Crystal & Space group & Theory & Result \\
\hline
RhS2 & Pa-3 & r2SCAN meta-GGA & density of states at the Fermi level 0.55 per eV per atom \\
GdAl2 & Fd-3m & r2SCAN meta-GGA & CIELAB lightness L* 80; CIE 1976 a* coordinate 1; b* 1; C* value in CIELAB color space 2 \\